Computed values

Crystal	Case	Functional	Remark	log10 k for the surface reaction of the adsorbed reactant (k in s⁻¹, 300 °C)	log10 k for the surface reaction of the adsorbed reactant (k in s⁻¹, 400 °C)
α-cristobalite SiO2(101) at a hydroxyl coverage of 4.9 nm⁻² (one OH per silanol Si)	reaction O-W(NtBu)2(NMe2)* + NH3 → O-W(NtBu)2(NH2)* + HNMe2 (co-reactant's ligand exchange; following O-H* + W(NtBu)2(NMe2)2 → O-W(NtBu)2(NMe2)* + HNMe2; the grafted W is bonded to one O of the surface), 1.63 nm² surface cell	transition-state theory on HSE06-D3(BJ)//r2SCAN+rVV10	r2SCAN+rVV10 missed its lab check on barriers; a higher saddle may lie on the way; the products lie above the transition state	2.8	4.0